Computed values

* GeSi3 (#115), point defect Zr_Si, ordered alloy, Wyckoff 2g, site coordination 2 Si + 2 Ge, d_avg = 2.38 Å: HSE06 (remark: this method missed its lab check) only stable charge state q 0.00 e
* diamond cubic Si (Fd-3m), Sn on Si's site: r2SCAN with HSE06 band edges only stable charge state q 0.00 e
* 2H-MoS2 (P63/mmc), Se on S's site: r2SCAN+rVV10 with HSE06 band edges only stable charge state q 0.00 e